| Crystal | Case | Theory | Remark | Result |
|---|---|---|---|---|
| surface reaction CH3C(C)CHC(CH2)CH2(ads) + O(ads) → CH3C(C)CC(CH2)CH2(ads) + OH(ads) on Ru(10-15) | - | rev-vdW-DF2 | not checked against measurements | ΔE of reaction with adsorbates at infinite separation 0.45 eV |
| antiparallel bilayer PtS2 with AbC AcB stacking | under +4% biaxial strain, stacking listed bottom to top, anions in uppercase | optB86b-vdW | not checked against measurements | vacuum-aligned VBM (upper-side vacuum) -5.934 eV; E_CBM − E_vac (top side) -5.066 eV |
| Sn adatom on free-standing monolayer h-BN | - | HSE06 | such values missed their lab check | double donor level (2+/+) above E_v -1.26 eV; (+2/+1) charge transition level relative to the vacuum level -7.83 eV; donor level (+/0) above E_v 1.30 eV; (+1/0) charge transition level relative to the vacuum level -5.27 eV; acceptor level (0/-) above E_v 4.88 eV; (0/-1) charge transition level relative to the vacuum level -1.69 eV |
| gaseous TiF4 | 10 Pa diluted in 100 Pa N2 | unimolecular rate theory on CCSD(T)//PBE0-D3(BJ) | the same calculation in ωB97M-V missed its lab check on main-group rates | common logarithm of the upper bound to the total one-step unimolecular thermal decomposition rate in s⁻¹ at 100 °C -59.5; common logarithm of the upper bound to the total one-step unimolecular thermal decomposition rate in s⁻¹ at 200 °C -43.4; common logarithm of the upper bound to the total one-step unimolecular thermal decomposition rate in s⁻¹ at 300 °C -33.1; common logarithm of the upper bound to the total one-step unimolecular thermal decomposition rate in s⁻¹ at 400 °C -26.0 |